DFT results

Crystal & Case & Method & Remark & Carrier group velocity at the Fermi surface divided by that of the pristine host band, corrected for the array's zone folding & Spectral weight of the band crossing EF after unfolding [%] & B band character at EF [%] & pre-doping band weight on the replaced atom at EF [%] \\
\hline
4H-SiC (P63mc) doped with boron to 1.0×10²¹ cm⁻³ (2.08% of the silicon sites) & uncharged dopants in a regular array, each on a hexagonal site next to 4 carbon atoms, r2SCAN lattice as before doping, 3m symmetry at the dopant, SOC ignored & HSE06 on r2SCAN geometries & not checked against measurements; another form is close in energy, and other methods may prefer it & 1.05 & 92 & 1.5 & 0.5 \\